Simulation summary

## monoclinic ordered In0.75Ga0.25P0.25Sb0.75 (010) (#8), t_film = 6.6 Å
GAM results
electron affinity: 4.3 eV